Computed values

Formula & Symmetry & Case & Method & Result \\
\hline
GaRh3Se6 & I41/amd & elements: metals & r²SCAN & energy of the cheapest swap of two unlike atoms 0.92 eV \\
LaAcN2 & Cm & - & HSE & theoretical least direct gap 1.74 eV; theoretical band gap with spin-orbit coupling 1.37 eV \\